Task: estimate the PBE result for orthorhombic Ge1 Si1 Ti1 [No. 43].
Answer: volume 15.2 Å³/atom

Task: estimate the Stillinger-Weber (force field) result for orthorhombic Cd4 Hg1 Se5 [No. 44].
Answer: volume 27.8 Å³/atom